Calculated properties

| Crystal | Space group | Case | Functional | Remark | Result |
|---|---|---|---|---|---|
| orthorhombic Nb$_{2}$Pt$_{3}$ | Immm | - | MACE-MPA-0 (machine-learned potential) | - | shear modulus (Hill average) 96.78 GPa; Young's modulus (Hill average) 253.1 GPa; Poisson's ratio (Hill average) 0.308; longitudinal speed of sound in a polycrystal 4.716 km/s; transverse speed of sound in a polycrystal 2.486 km/s; elastic Debye temperature 326.0 K |
| trigonal HgO | P3$_{2}$21 | [0001] axis strained uniaxially by +1.6% | HSE06+D3 | - | energy relative to the unstrained cell 0.623 meV/atom; uniaxial stress, positive in tension 0.855 GPa |
| rhombohedral RuAuF$_{6}$ | R$\bar{3}$ | - | PBEsol | not the ground state; without LO-TO splitting | highest zone-center phonon frequency 582 cm⁻¹ |
| monoclinic Ir$_{2}$Ag$_{5}$ | C2/m | - | r2SCAN | - | mean distance from the Ir site to its 12 nearest neighbours 2.846 Å |
| HgTe | F-43m | +1% uniaxial strain along [111] | optPBE-vdW | - | energy relative to the unstrained cell 0.443 meV/atom; uniaxial stress, positive in tension 0.412 GPa |
| Zn6S3Se2Te | R3m | - | Stillinger-Weber (force field) | without LO-TO splitting | highest zone-center phonon frequency 448 cm⁻¹ |
| monoclinic SiO$_{2}$ | C2 | under biaxial strain of -1.6% in the (010) plane | Tersoff (force field) | - | energy relative to the unstrained cell 3.029 meV/atom; mean in-plane stress, positive in tension -1.857 GPa |
| triclinic Au$_{2}$HPS$_{4}$ | P1 | under biaxial strain of +1% in the (001) plane | r2SCAN | - | static dielectric constant 5.4 |
| Hf4ZnInN2 | P-6m2 | - | LDA | - | formation energy -1.26 eV per atom |
| tetragonal TiIrAl$_{5}$ | P4/mmm | - | r2SCAN | - | density of states within about 0.2 eV of the Fermi level 0.396 states/eV per atom |
| tetragonal TiMo$_{3}$ | P4/mmm | - | EAM (force field) | - | volume 16.0 Å³ per atom |
| tetragonal Hf$_{2}$SnSiO$_{8}$ | I$\bar{4}$m2 | - | WC | doubtful: it includes the strain energy of another functional's geometry | formation energy -2.77 eV per atom |
| trigonal Be$_{2}$CdZn$_{3}$Se$_{6}$ | P3m1 | - | PBEsol | - | static dielectric constant 9.5 |
| tetragonal Fe$_{5}$NiGa$_{2}$ | I4/mmm | - | PBEsol+DMFT | - | largest lasting moment of a d shell in the paramagnet 1.915 μB; largest instantaneous moment of a d shell 2.391 μB |
| orthorhombic SnPb$_{3}$STe$_{3}$ | Pmm2 | - | N12 | doubtful: the gap is so narrow that the bands may be inverted | hole mass (harmonic mean over directions) 0.158 m_e |
| tetragonal Au$_{3}$BiSe$_{4}$ | I$\bar{4}$2m | - | SevenNet-0 (machine-learned potential) | doubtful: it relaxed to a cell whose proportions differ from the given one's by over 8% | formation energy -0.11 eV per atom |
| monoclinic InSiS$_{3}$ | C2/m | - | rVV10 | - | bulk modulus 30 GPa |
| trigonal Zr$_{3}$Pt$_{2}$ | P$\bar{3}$m1 | - | PET-MAD-S 1.6 (machine-learned potential) | doubtful: it relaxed to a cell whose proportions differ from the given one's by over 8% | elastic constant C44 11.67 GPa; Poisson's ratio (Hill average) 0.453 |
| Ti3WCu2 | P4/mmm | - | HSE06 | - | volume 15.1 Å³ per atom |
| tetragonal SrAu$_{2}$Sn$_{2}$ | I4/mmm | constrained to the SrAu$_{2}$Al$_{2}$ lattice | PBEsol | - | density of states within about 0.2 eV of the Fermi level 0.368 states/eV per atom; Drude plasma energy (mean over directions) 6.389 eV; Drude plasma energy (in the basal plane) 6.908 eV; resistivity times mean free path, ρλ (mean over directions) 11.76 10⁻¹⁶ Ω m²; resistivity times mean free path, ρλ (in the basal plane) 10.19 10⁻¹⁶ Ω m²; resistivity times mean free path, ρλ (along c) 17.02 10⁻¹⁶ Ω m² |
| FrRbSe3S | Cm | - | HSE12s | - | computed band gap 0.00 eV |
| Ba2ZnSbO6 | Fm-3m | on the lattice of Ba2MgSbO6 | HSE06 | - | density of states within about 0.2 eV of the Fermi level 0.844 states/eV per atom |
| Ta6PtSn | Pm-3 | - | PBEsol | - | lowest optical phonon at the zone centre (negative if imaginary) 52.55 cm⁻¹ |
| CoPd5 | P-62m | - | HSE06 | doubtful: the run may have ended in a false, metastable or unconverged electronic or spin state | formation energy -0.14 eV per atom |